At the DD-r²SCAN level, a C substitutional on O neighboring interstitial Cu in α-quartz silica (M_tot = 1 μ_B at q = -2, M_tot = 0 μ_B at q = -3, metastable state at q = -3) (remark: one charge is never the lowest (negative U); an unsure charge correction; such barriers missed their lab check, and real ones can be far lower) shows a classical barrier for electron capture at charge state -2 (configuration-coordinate diagram) of 0.04 eV and a Marcus-theory energy barrier to electron capture, initial charge -2 of 0.02 eV.